GGA-PBEsol run on tetragonal LaLuCu2O2Se2 (P4mm), (100) in-plane biaxial strain of -1% finished: E_strained − E_unstrained = 1.769 meV per atom, average of the two in-plane principal stresses (tension taken as positive) = -1.755 GPa